{"formula": "Al-doped Ge (Fd-3m, 2.0×10²⁰ cm⁻³, 0.463 at.% substitutional Al)", "case": "neutral dopants in a periodic supercell, undoped r2SCAN lattice parameters, without SOC, CBM taken at L", "xc": "DFT (r2SCAN)", "remark": "the same calculation in HSE06 missed its lab check", "absorption-edge blueshift for the pristine host with as many holes and a uniform compensating background [eV]": 0.348, "optical effective mass of the undoped host with the same number of holes in a jellium background [m_0]": 0.260, "unscreened intraband plasma energy ħω_p of the undoped host cell charged with an equal number of holes in jellium [eV]": 1.04}
{"formula": "Si-doped GaAs (F-43m, 3.4×10²⁰ cm⁻³, 1.56% of As sites substituted)", "case": "without spin-orbit coupling, periodic arrangement of neutral dopant atoms, undoped bulk r2SCAN cell dimensions", "xc": "TASK on r2SCAN geometries", "remark": "the same calculation in HSE06 missed its lab check", "absorption-edge blueshift of the pristine host in the rigid-band approximation (RBA) at equivalent hole doping [eV]": 0.284, "optical effective mass m*_opt (undoped host, rigid bands, same hole concentration) [m_0]": 0.385, "unscreened plasma frequency ħω_p (rigid-band model of the undoped host, same hole density) [eV]": 1.11}
{"formula": "InGaZnO4:Sn (R3m, 11.1% substitution on the In site, [Sn] = 1.4×10²¹ cm⁻³)", "case": "crystalline, Ga and Zn in distinct layers, ordered neutral dopants, lattice constants fixed at pristine r2SCAN values, SOC neglected", "xc": "DFT (r2SCAN)", "remark": "the same calculation in HSE06 missed its lab check", "Burstein–Moss shift of the undoped host at the same electron concentration in the rigid-band approximation [eV]": 1.350, "electron effective mass from the plasma frequency (undoped host, rigid bands, same n) [m_0]": 0.467, "ħω_p (unscreened, undoped host in the RBA, equal electron density) [eV]": 2.01}
{"formula": "F-43m GaAs with [Si_Ga] = 1.4×10²¹ cm⁻³ (6.25% of Ga sites)", "case": "without spin-orbit coupling, periodic arrangement of neutral dopant atoms, undoped bulk r2SCAN cell dimensions", "xc": "HSE06 on r2SCAN geometries", "remark": "this method missed its lab check", "Burstein–Moss shift of the undoped host at the same electron concentration in the rigid-band approximation [eV]": 0.907, "electron effective mass from the plasma frequency (undoped host, rigid bands, same n) [m_0]": 0.235, "ħω_p (unscreened, undoped host in the RBA, equal electron density) [eV]": 2.84}